Computed values

formula  symmetry  system  functional  remark  result
KLaBaF6  P-6  on the lattice of KLaPbF6  DFT-r2SCAN  without LO-TO splitting  maximum zone-center phonon frequency (no LO-TO splitting) 416 cm⁻¹
NaAu3TiS4  P-43m  -  DFT-PBEsol  doubtful  mean electronic dielectric constant ε_∞ 8.325; mean long-wavelength refractive index 2.885